DFT results

Si(110), with one H on each top Si atom, etch step (*Si)(*SiH)SiF2 + HF(g) → (*Si)SiF3 + *SiH2 (HF breaking the Si-Si chain bond; once the site has reacted with 1 HF), 1.25 nm² cell by HSE06-D3(BJ)//r²SCAN+rVV10 with a ωB97M-V cluster correction (remark: not checked against measurements) → reactant adsorption energy (negative if bound) -0.24 eV, reaction energy ΔE_r (product relative to isolated reactants) -0.70 eV
OH-terminated α-cristobalite SiO2(101), 4.9 single SiOH/nm², reaction O-H* + HfCp2Cl2 → O-Hf(C5H5)2Cl* + HCl (first ligand exchange), lateral cell area of 1.63 nm² by HSE06-D3(BJ)//r²SCAN+rVV10 (remark: not checked against measurements) → adsorption energy before reaction (negative if bound) -1.02 eV, overall reaction energy, from separated reactants to separated products -0.39 eV, E_rxn at the most stable site found (separated products vs. separated reactants) -0.63 eV, pre-desorption reaction energy, from separated reactants to adsorbed products -0.91 eV, desorption energy of the gaseous product 0.53 eV
β-Si3N4(0001) with 6.0 NH2 and 6.0 NH per nm², etch step (*N)SiF3 + MeOH(g) → *NH + SiF3(OCH3)(g) (MeOH breaking the last Si-N back bond; once the site has reacted with 2 HF; the site also has a dative bond), 1.50 nm² cell by HSE06-D3(BJ)//r²SCAN+rVV10 (remark: not checked against measurements; the reference surface relaxed to a lower form) → reactant adsorption energy (negative if bound) -0.56 eV, energy of the separated products relative to the separated reactants -0.17 eV, energy change on forming the adsorbed products from the separated reactants -0.97 eV, desorption energy of the gas-phase product 0.80 eV
H-covered 4H-SiC(0001) with one adatom bound to each topmost Si, etch step (*C)3SiH + HF(g) → (*C)3SiF + H2(g) (HF replacing H), 0.98 nm² slab model by HSE06-D3(BJ)//r²SCAN+rVV10 (remark: not checked against measurements; on the hexagonally stacked one of this polytype's two terraces) → reactant adsorption energy (negative if bound) -0.12 eV, energy of the separated products relative to the separated reactants -1.18 eV, energy change on forming the adsorbed products from the separated reactants -1.23 eV, desorption energy of the gas-phase product 0.05 eV
Cl-terminated Si0.5Ge0.5(100)-(2×1) with one Cl per dimer atom, etch step (*Ge)(*Si)(*SiCl)GeCl + Cl2(g) → (*Si)(*SiCl)GeCl2 + *GeCl (Cl2 breaking the Ge-Ge back bond), at the Ge that starts bonded to Cl at 2.16, Si at 2.40, Si at 2.47 and Ge at 2.44 Å, whose 2.44 Å bond breaks, 1.22 nm² cell by HSE06-D3(BJ)//r²SCAN+rVV10 (remark: not checked against measurements; one random arrangement of the alloy) → reactant adsorption energy (negative if bound) -0.20 eV, reaction energy ΔE_r (product relative to isolated reactants) -1.20 eV
Ge(111), with one H on each top Ge atom, etch step (*Ge)3GeH + HCl(g) → (*Ge)2GeHCl + *GeH (HCl breaking the Ge-Ge back bond), 1.25 nm² cell by HSE06-D3(BJ)//r²SCAN+rVV10 with a ωB97M-V cluster correction (remark: not checked against measurements) → reactant adsorption energy (negative if bound) -0.13 eV, reaction energy ΔE_r (product relative to isolated reactants) 0.34 eV
hydroxylated monoclinic HfO2(-111), with 2.3 terminal OH and 2.3 bridging OH per nm², reaction O-H* + Hf(NEtMe)4 → O-Hf(NEtMe)3* + HNEtMe (first ligand exchange), 1.31 nm² cell by HSE06-D3(BJ)//r²SCAN+rVV10 (remark: not checked against measurements) → adsorption energy before reaction (negative if bound) -2.75 eV, overall reaction energy, from separated reactants to separated products -3.47 eV, E_rxn at the most stable site found (separated products vs. separated reactants) -3.53 eV, pre-desorption reaction energy, from separated reactants to adsorbed products -3.35 eV
otherwise H-covered InN(0001), reaction In(CH3)3(g) + NH2* → NH(In(CH3)2)* + CH4(g) (exchange with a surface group; the two bonds swap partners) at a surface In atom, H on three top atoms in four, a neighbouring In bears H, 1.30 nm² cell by rev-vdW-DF2//r²SCAN+rVV10 (remark: not checked against measurements; the surface rearranged as it relaxed) → adsorption energy before reaction (negative if bound) -0.46 eV, overall reaction energy, from separated reactants to separated products -1.10 eV, pre-desorption reaction energy, from separated reactants to adsorbed products -1.36 eV, desorption energy of the gaseous product 0.27 eV
clean W(110), reaction AlMe3 → AlMe2* + Me* (dissociative adsorption), lateral cell area of 1.13 nm² by RPBE//r²SCAN+rVV10 (remark: not checked against measurements) → adsorption energy before reaction (negative if bound) -0.54 eV, ΔE_rxn from the separated reactants to the product -1.24 eV